Calculated properties

At the DFT-LDA level, an atomically thin sheet of Pb$_{8}$S$_{4}$TeSe$_{3}$ (remark: doubtful: it includes the strain energy of another functional's geometry) shows a mixing energy relative to isostructural Pb$_{2}$SSe and Pb$_{2}$STe sheets of 0.658 meV atom⁻¹.